Compound  Space group  Case  Functional  Remark  E_f [eV]
tetragonal NiFe7  I4/mmm  neutral Ni vacancy (VNi), 32-atom supercell, Fe-rich conditions  MACE-MPA-0 (machine-learned potential)  -  2.21
PbSn2SSe2  I4/mmm  neutral S vacancy, 30-atom cell, from the pure elements  LDA+SOC  doubtful: it includes the strain energy of another functional's geometry  2.41